crystal, symmetry, case, functional, remark, ΔE_sub [eV]
La4AgZn3, P4/mmm, "Y substituting for La (next to 4 Ag, 6 La and 4 Zn), 1 in 16", PET-OMat-S (machine-learned potential), -, -0.09
stannite-type Cu2ZnGeSe4, -, "Sb_Ge defect, sublattice concentration 1/4", rVV10, doubtful: it includes the strain energy of another functional's geometry, 0.73